DFT results

Formula  Method  Remark  Vacancy formation energy E_v^f (Ru) [eV]  SIA formation energy of Ru [eV]
Ru self-diffusion along the Σ13 (31-40)[0001] symmetric tilt grain boundary in hcp Ru  r2SCAN meta-GGA  this method missed its lab check  1.42  2.00